Computed values

Si (silicon), interstitial B atom, charge -1, C1 but nearly Cs symmetry, local vibrational mode: the highest of 3
functional: PBEsol at r²SCAN's lattice
harmonic wavenumber (64-site cell, one k-point): 810 cm-1

alpha-quartz silicon dioxide (space group P3221, no. 154), C-for-O substitution, charge +2, C1 symmetry, local vibrational mode: the only one found about its light atoms, mainly a stretch of O-C
functional: HSE06 at r²SCAN's lattice
remark: its lab check passed, but had no case like this; further local modes may be missing
harmonic wavenumber: 1551 cm-1

(-111) facet of monoclinic HfO2 hydroxylated to 2.3 terminal and 2.3 bridging OH sites per nm², band of the Hf-Cl stretch of Cl bonded to Hf (mixed with the skeletal bend at Hf bonded to three Cl and three O; skeletal bend at Hf bonded to Cl and six O; one mode per cell) at the reacting site after the step O-H* + HfCl4 → O-HfCl3* + HCl, supercell cross-section 1.3 nm²
functional: rev-vdW-DF2
remark: such values missed their lab check in r2SCAN+rVV10; the product may have lower forms; less sure, as it couples to atoms that were held
harmonic wavenumber: 349 cm-1

H-covered Ge(001)-2×1, with its top layer of Si, band of the Si-H stretch of SiH2 bonded to two Ge (4 modes per cell) at the reacting site before the step H* + H* → H2(g) (with both atoms from the first of two neighbouring top atoms that aren't dimerised (SiH-H and SiH-H); each site atom also has an outer H), supercell cross-section 2.6 nm²
functional: DFT (PBEsol)
harmonic wavenumber (intensity-weighted mean): 2096 cm-1

bare α-Al2O3(0001), band of the umbrella of CH3 bonded to N (2 modes per cell) at the reacting site after the step SiMe3(NMe2) → SiMe3* + NMe2*, 1.4 nm² cell
functional: r²SCAN+rVV10
remark: such values missed their lab check in r2SCAN+rVV10; the product may have lower forms
harmonic wavenumber (intensity-weighted mean): 1434 cm-1
harmonic wavenumber with D in place of H: 1071 cm-1

β-Si3N4(0001) with 6.0 NH2/nm² and 6.0 NH/nm², band of the N-Si stretch of SiH3 bonded to N (mixed with the Si-N stretch of NH bonded to two Si; one mode per cell) at the reacting site after the step N-H* + SiH3(NiPr2) → N-SiH3* + HNiPr2, supercell cross-section 1.5 nm²
functional: r²SCAN+rVV10
remark: such values missed their lab check in r2SCAN+rVV10; the product may have lower forms
harmonic wavenumber: 967 cm-1